Calculations on a neutral vacancy on the Se sublattice (VSe) in a sheet of Nb₂CSSe (35-atom cell, from the pure elements) with PBEsol yield an E_form of 1.77 eV.
Calculations on SnGePbSi₅ (No. 8) with r2SCAN yield a ρ of 4.624 g/cm³, a mean nearest-neighbor separation of 2.459 angstrom, a cell parameter a of 8.138 angstrom, a b lattice parameter of 8.211 angstrom, a c of 5.793 angstrom and a conventional unit-cell parameter β of 90.33 deg.
With HSE06, we obtain for a Ba₂SiO₂S₂(010) slab (No. 11) (15.1 Å film) a mean nearest-neighbor separation of 2.057 angstrom, a film thickness measured between the outermost atomic centers of 13.96 angstrom and a minimum interatomic distance of 1.615 angstrom.
Calculations on Y₂VAsO₈ (No. 82) with r2SCAN yield a volume of 11.8 Å³ per atom.
With PBEsol+DMFT, we obtain for SrMn₂F₆ (No. 12) (remark: not the ground state) a maximum PM-phase persistent d-shell moment of 4.918 Bohr magnetons and a largest instantaneous d-shell moment m_inst of 4.926 Bohr magnetons.
With PBEsol, we obtain for a Co₄Ga₃Ge(110) slab (No. 123) (10.0 Å film) an electron work function of 4.85 eV.
With PET-OMat-S (machine-learned potential), we obtain for neutral Xe at an interstitial site (Xeᵢ) in CsCdVCl₆ (No. 149) (27-atom cell, from the pure elements) an E_form of 1.23 eV.
With PET-OMAD-S (machine-learned potential), we obtain for Nb₃VO₁₀ (No. 1) a volume of 13.4 Å³ per atom.
In experiments on undoped SrHfO3 (cubic perovskite, Pm-3m), the band gap is 6.1 eV. With r2SCAN, we obtain for vanadium incorporated on the Hf sublattice in strontium hafnate (SrHfO₃) (No. 167) (1 in 6) a calculated widest band gap in the vicinity of the Fermi level of 1.567 eV and a calculated electronic gap between occupied and empty levels of 0.544 eV.
With PBEsol, we obtain for Pb4Ti2ZrSnO12 (Fmm2) (remark: doubtful) a directionally averaged hole effective mass (harmonic mean) of 0.560 m0.
Calculations on Si incorporated on the As sublattice (SiAs) in H₆AsNO₄ (No. 122) (1 in 4) with TASK (remark: doubtful: the cell's symmetry or starting geometry may have kept it from a lower structure) yield a max. atomic spin moment ms of 0.208 Bohr magnetons.
Calculations on Ta incorporated on the Sn sublattice (TaSn) in Cr3Si-type Mo₃Sn (1 in 8) with HISS yield a DOS near EF (about ±0.4 eV) of 0.442 states/eV per atom.
With PBEsol, we obtain for N incorporated on the O sublattice (NO) (next to 1 Mo) in molybdenum(VI) oxide (MoO₃) (No. 52) (1 in 24) a total magnetic moment per cell of 1 Bohr magnetons and a max. atomic spin moment ms of 0.422 Bohr magnetons.
With r2SCAN+rVV10, we obtain for Ti incorporated on the Cr sublattice (TiCr) in CrGa₄ (No. 166) (1 in 5) a DOS near EF (about ±0.4 eV) of 0.359 states/eV per atom.
Calculations on the (100) surface of Pb4SnS3Se2 (Imm2) (8.4 Å film) with SevenNet-l3i5 (machine-learned potential) yield a surface formation energy of 0.20 J/m².
Calculations on a SrAg₂GeS₄(001) slab (No. 23) (3.8 Å film) with r2SCAN+SOC (remark: doubtful: it includes the strain energy of another functional's geometry) yield a surface formation energy of 0.45 J/m².
Calculations on Ta incorporated on the In sublattice (TaIn) (6-fold site) in In₃Se₄ (No. 166) (16.7% Ta) with BEEF-vdW yield a DOS near EF (about ±0.4 eV) of 0.507 states/eV per atom.
Calculations on La incorporated on the Y sublattice (LaY) in Y₂PtCu₄Ga₃ (No. 115) (1 in 8) with PBEsol yield a substitution energy of 0.23 eV.
With PET-MAD-S 1.6 (machine-learned potential), we obtain for PbSn5SeS5 (P1) a Debye temperature (elastic) of 185.5 K.
With PBEsol+D3, we obtain for the (100) surface of NaMg2InSe4 (I-42m) (12.5 Å film) a VBM depth below vacuum of 5.33 eV.
With r2SCAN, we obtain for a CuAsSe₂(100) slab (No. 33) (11.4 Å film) (remark: doubtful: the cell's symmetry or starting geometry may have kept it from a lower structure) a surface formation energy of 0.18 J/m².
With r2SCAN+SOC, we obtain for neutral Tl on the Te site (TlTe) (site 2 of 4) in Tl₂SnTe₅ (No. 69) (32-atom cell, from the pure elements) (remark: doubtful: it includes the strain energy of another functional's geometry) an E_form of 0.02 eV.
Calculations on Ba5Se4Te (Immm) with LDA (remark: doubtful: it includes the strain energy of another functional's geometry) yield a formation enthalpy of -2.14 eV/atom.
With r2SCAN, we obtain for a Pt₄Ni₅(100) slab (No. 139) (11.7 Å film) a DOS near EF (about ±0.2 eV) of 0.915 states/eV per atom, a spin polarization ratio near the Fermi energy of -54.99 % and a max. atomic spin moment ms of 1.013 Bohr magnetons.
Calculations on Ti₃Se (No. 82) with PBEsol yield a formation enthalpy of -0.72 eV/atom.
Calculations on Rh2CoSb (I4/mmm) with rVV10 (remark: doubtful: it includes the strain energy of another functional's geometry) yield a formation enthalpy of -0.09 eV/atom.
With HISS, we obtain for a (101̄0)-oriented slab of TaW₆ (about 10 Å thick ({541} on the underlying cubic axes), with Mo for the outermost W) an electron work function of 4.59 eV.
With vdW-DF3-opt2, we obtain for Ti₅Ru₄Al (No. 123) a DOS near EF (about ±0.2 eV) of 0.528 states/eV per atom.
Calculations on Zn incorporated on the Al sublattice (ZnAl) (site 1 of 5) in Sr₂AuAl₇ (No. 99) (1 in 28) with HSE06 (remark: doubtful: it includes the strain energy of another functional's geometry) yield a substitution energy of 0.11 eV.
Calculations on B incorporated on the Hg sublattice (BHg) in cinnabar-type mercuric selenide (No. 154) (1 in 12) with PBEsol yield a calculated electronic gap between occupied and empty levels of 0.000 eV.
With r2SCAN, we obtain for neutral Te on the S site (TeS) in Cd₄SSe₂Te (No. 38) (32-atom cell, from the pure elements) an E_form of 0.42 eV.
Calculations on a LaSc₂Al₃(110) slab (No. 123) (7.3 Å film) with HSE12s+SOC yield a calculated band gap of 0.00 eV.